DFT results

Task: estimate the rev-vdW-DF2 result for Co(tmeda)Cl2 adsorbed on Si-terminated CoSi2(111) precovered with 8.1 Cl per nm² (1.49 nm² cell, tmeda: tetramethylethylenediamine) (remark: the surface itself rearranges).
Answer: net Bader charge of the adsorbate 0.40 e, adsorbate-induced work function change -0.66 eV and highest harmonic wavenumber of the adsorbate 3068 cm-1

Task: estimate the rev-vdW-DF2 result for C2H5 adsorbed on Ir(111) precovered with 2.5 Me-amd per nm² (1.61 nm² cell, Me-amd: N,N'-dimethylacetamidinate).
Answer: net Bader charge of the adsorbate -0.18 e, adsorbate-induced work function change 0.02 eV and highest harmonic wavenumber of the adsorbate 2982 cm-1

Q: What does r2SCAN+rVV10 give for BCl₃ on bare t-W₂N(001) (β-Mo₂N structure type) (molecular adsorbate, areal density 0.68 nm⁻²) (remark: the surface is metastable, as it has a lower form)?
A: The net Bader charge of the adsorbate is -1.00 e and the work function shift upon adsorption is 0.48 eV.

Task: estimate the r2SCAN+rVV10 result for iPrOH adsorbed on hydroxylated β-Ga2O3(010), with 5.8 terminal OH and 5.8 bridging OH per nm² (coverage 0.73 per nm², intact).
Answer: net Bader charge of the adsorbate 0.06 e and vacuum level shift ΔE_vac due to adsorption -0.39 eV